Computed values

| compound | system | functional | remark | bond dissociation energy at 0 K [eV] |
|---|---|---|---|---|
| gas-phase dissociation Ni(EtCp) → Ni + EtCp | - | B2GP-PLYP-D3(BJ)//ωB97X-D3(BJ) | not checked against measurements | 2.78 |
| gas-phase dissociation SiCl2(SMe2) → SiCl2 + Me2S | - | B2GP-PLYP-D3(BJ)//ωB97X-D3(BJ) | not checked against measurements | 0.79 |
| gas-phase dissociation Zr(NEtMe)3 → Zr(NEtMe)2 + NEtMe | - | ωB97M-V//ωB97X-D3(BJ) | not checked against measurements; a ground state's spin is unsure; spin-contaminated | 3.80 |
| gas-phase dissociation La(SMe)3 → La(SMe)2 + SMe | - | PBE0-D3(BJ)//ωB97X-D3(BJ) | not checked against measurements | 3.80 |
| gas-phase dissociation MoCpCl(CO) → MoCpCl + CO | - | r²SCAN-D4//ωB97X-D3(BJ) | not checked against measurements | 1.75 |
| dissociation of SiOI₂ into SiI₂ and O in the gas phase | - | B2GP-PLYP-D3(BJ)//ωB97X-D3(BJ) | not checked against measurements | 5.51 |
| gas-phase dissociation MoO2(Me-amd)2 → MoO2(Me-amd) + Me-amd | Me-amd: N,N'-dimethylacetamidinato | ωB97M-V//ωB97X-D3(BJ) | not checked against measurements | 2.75 |
| bond breaking in a free TaS molecule to give neutral Ta and S atoms | - | B2GP-PLYP-D3(BJ)//ωB97X-D3(BJ) | not checked against measurements; includes a large, rough spin-orbit shift; a ground state's spin is unsure; an atom's spin-orbit lowering may be too small | 5.56 |